Calculated properties

r²SCAN0 predicts that substitutional As on the N site (AsN) (site 2 of 3) in Al5GaN5P (R3) (1 in 10) has a calculated maximum bandgap in the neighbourhood of the Fermi energy of 3.075 eV and a calculated E_LUMO − E_HOMO of 3.075 eV. r²SCAN+rVV10 predicts that a (100) slab of NiCoRu (I4mm) (10.2 Å film) has a magnetic moment of 1.2 μB/atom. TM gives TiAu2Ga (P4/mmm) a N(E) within ~0.4 eV of EF of 0.611 states/eV per atom, a DOS spin polarization near EF of 6.87 % and a highest spin moment of any atom of 0.663 Bohr magnetons. PBEsol gives a (010) slab of PtTa5 (Cmmm) (13.5 Å film) an electron work function of 4.7 eV. PET-MAD-S 1.6 (machine-learned potential) gives Sc3As2S (Immm) (remark: without LO-TO splitting) a maximum zone-center phonon frequency (no LO-TO splitting) of 265 cm-1. MS-PBEl gives a (110) slab of CuHf3 (P4/mmm) (8.8 Å film) (remark: doubtful: it includes the strain energy of another functional's geometry) a surface energy σ of 1.8 J/m^2. PBEsol gives a thin film exposing the (11-20) face of ordered Hf0.5Ti0.5Ni (about 8 Å thick (on the ordered crystal's own axes), with Co for the outermost Ni) an electron work function of 4.0 eV. PBEsol+DMFT predicts that a (110) slab of AlMnCrTi (F-43m) (4.2 Å film) has a largest long-lived d-shell local moment in the paramagnetic state of 3.404 Bohr magnetons and a largest instantaneous d-shell magnetic moment of 3.691 Bohr magnetons. r2SCAN gives Ru2Mn2ScLuSi4 (C222) a volumetric mass density of 6.878 g/cm^3, a mean nearest-neighbour distance of 2.500 Å, a lattice parameter a of 5.525 Å, a unit-cell parameter b of 10.19 Å, a c of 5.525 Å and a mean interatomic distance between scandium and its 16 nearest neighbouring atoms of 3.107 Å. r2SCAN gives ordered PbSnSe0.25S1.25Te0.5 (Fmm2) a volumetric mass density of 6.535 g/cm^3, a mean nearest-neighbour distance of 2.880 Å, a lattice parameter a of 8.528 Å, a unit-cell parameter b of 12.17 Å, a c of 17.60 Å and a mean interatomic distance between sulfur and its 6 nearest neighbouring atoms of 3.048 Å. LDA gives Sr3Tl6AsP5 (Cm) (remark: doubtful: it includes the strain energy of another functional's geometry) a formation energy of -0.4 eV atom⁻¹. PBEsol predicts that a (0001) slab of Ni3Mg (P63/mmc) (4.1 Å film) has a mean nearest-neighbour distance of 2.413 Å, a geometric slab thickness excluding atomic radii of 2.888 Å and a minimum nearest-neighbour distance of 2.339 Å. PBEsol gives a (110) slab of L21 AlFe2Ti (4.1 Å film) (remark: doubtful) a surface energy σ of 2.5 J/m^2. rVV10 gives a neutral S vacancy (site 2 of 2) in Ga8TeSe5S2 (Pm) (32-atom cell, from the pure elements) an E_form of 3.0 eV. r2SCAN gives a neutral Ca antisite on the Sr site (CaSr) in MgCaSrPSb (Cc) (30-atom cell) an average displacement of first-nearest-neighbor atoms away from the defect site of -0.044 Å and a displacement d_max of the most displaced host atom of 0.093 Å. evGW0@PBEsol predicts that substitutional As on the P site (AsP) in Cu3PS4 (I-42m) (1 in 4) has a calculated maximum bandgap in the neighbourhood of the Fermi energy of 1.093 eV and a calculated E_LUMO − E_HOMO of 1.093 eV. r2SCAN predicts that a (11-20) slab of Al2NiSr (R3m) (4.2 Å film) has an electron work function of 3.6 eV. PBEsol+DMFT gives substitutional Ti on the Ag site (TiAg) in AlAgS2 (P3m1) (1 in 9) a largest long-lived d-shell local moment in the paramagnetic state of 2.676 Bohr magnetons and a largest instantaneous d-shell magnetic moment of 2.800 Bohr magnetons. HSE06 predicts that the (101) surface of Fe2Al (I4/mmm) (13.6 Å film) has a N(E) within ~0.2 eV of EF of 0.249 states/eV per atom, a DOS spin polarization near EF of 5.61 % and a highest spin moment of any atom of 3.039 Bohr magnetons. HSE06 gives substitutional Cd on the Pd site (CdPd) (next to 2 Al, 7 Pd and 4 Sc) in AlPd5Sc2 (Pbam) (1 in 20) a N(E) within ~0.4 eV of EF of 0.429 states/eV per atom. PBEsol predicts that Al2PtBa (R3m) has a bulk elastic modulus of 62 GPa. HSE06 gives Zn3Hg4STe6 (Cm) an atomic volume of 31 Å³ per atom. r2SCAN predicts that BaMgSi (Pnma) has a calculated energy gap of 0.3 eV. HSE06 gives a (11-20) slab of Ni2Co3Fe (P3m1) (4.9 Å film) a magnetic moment of 1.8 μB/atom.